Calculated properties

At the HSE06 level, Cu on Zn's site next to Li on Zn's site in wurtzite ZnO (P63mc) (charge 0, spin 1, about Cs symmetry, nucleus: Cu with 4 O at 1.85 to 1.92 Å, part of the defect and with the most spin) (remark: not checked against measurements) shows a quadrupole coupling eQVzz/h of ⁶³Cu of 58.3 MHz and a field-gradient asymmetry η of 0.67.
According to PBEsol on HSE06 geometries, Cu on Ge's site in rutile GeO2 (P42/mnm) (charge -2, spin 1/2, about C2h symmetry, nucleus: Cu with 6 O at 1.95 to 2.05 Å, part of the defect and with the most spin) (remark: not checked against measurements; the sign means little, as η is near 1) has a quadrupole coupling eQVzz/h of ⁶³Cu of -80.4 MHz.
According to r2SCAN on HSE06 geometries, a defect pair of a Cu interstitial and a Sr-for-Hf substitution in monoclinic hafnia (P2_1/c) (charge +2, spin 1/2, about C1 symmetry, nucleus: Cu with 4 O at 1.81 to 1.83 Å and 2 Hf at 2.58 to 2.59 Å, part of the defect, 3.7 Å from the atom with the most spin) (remark: not checked against measurements) has a quadrupole coupling eQVzz/h of ⁶³Cu of 42.9 MHz.